{"formula": "β-Si3N4(0001) surface with 6.0 NH2 and 6.0 NH groups per nm²", "case": "V atom (in Cl2OV; bonded to O and 2 Cl, and to N of the surface) of the adsorbed product of the step N-H* + VOCl3 → N-VOCl2* + HCl, coverage = 0.67/nm2", "xc": "r²SCAN ΔSCF on r²SCAN+rVV10 geometries", "remark": "not checked against measurements; the product may have lower forms; less sure for a transition metal in a compound", "initial-state contribution to the V 2p3/2 XPS shift relative to V bonded to O and 3 Cl in the isolated VOCl3 molecule [eV]": -2.19}